Calculated properties

According to rev-vdW-DF2, the splitting of adsorbed MoI into molybdenum and iodine adatoms on the (110) face of molybdenum already covered with 14.3 silicon atoms per square nanometer (periodic surface cell of 1.12 square nanometres) (remark: this method missed its lab check on clean surfaces' barriers; the surface itself rearranges; an adsorbed state may be short-lived; the layer rearranges into a higher form than its reference, and a lower one may exist; the top lies below the separated reactants or products) has an activation energy (E$_{a}$) relative to the adsorbed reactant state of 0.18 eV.
According to ωB97M-V//r2SCAN+rVV10, the etch step (*Si)SiF3 + HF(g) + NH3(g) → *SiH + NH3(g) + SiF4(g) (HF breaking the last Si-Si back bond, with NH3 as the proton's relay; once the site has reacted with 2 HF) on (2×1) Si(100) with H on every dimer atom, one each (in-plane supercell area: 1.18 nm2) (remark: r2SCAN+rVV10 missed its lab check on barriers; a higher saddle may lie on the way) has an E$_{TS}$ − E$_{intermediate}$ of 0.62 eV, an E$_{TS}$ relative to the separated reactants of -0.27 eV, an activation energy of the reverse reaction, measured from the adsorbed products of 1.72 eV and a maximum energy climb along the path through desorption, from any state to a later one of 0.64 eV.